Simulation summary

- amorphous InGaZnO4 with a low mass density of 5.24 g cm⁻³, O atom (bonded to 1 In, 1 Ga and 1 Zn at 1.85 to 2.21 Å), pristine structure from quench run 6: r2SCAN with semicore states (remark: such values missed their lab check; a learned potential made the glass) ¹⁷O quadrupole coupling constant (C_Q) 4.89 MHz